DFT results

According to r2SCAN molecular dynamics, the recoil ejection of HfS from the surface of monoclinic HfO2(-111) with oxygen replaced by sulfur at 3.1 per nm², starting from the clean surface (17.27 eV recoil along the outward surface normal applied to HfS as a unit, bridging ligands included, 4 Hf-O, 1 Hf-S and 1 S-Hf surface bonds, Hf 1.48 Å beneath the topmost atom, 1.31 nm² supercell, T = 0 K, single MD trajectory, fragment taken as the kicked atoms with any ligands carried along, less any that detached) (remark: may be off, as the trajectory didn't conserve energy well) has a magnetic moment within the departing fragment's atomic spheres (at 140.83 fs) of 0.00 μB, a magnetic moment within the departing fragment's atomic spheres (at 182.83 fs) of 0.00 μB, a magnetic moment within the departing fragment's atomic spheres (at 245.82 fs) of 0.00 μB and a magnetic moment within the departing fragment's atomic spheres (at 314.82 fs) of 0.00 μB.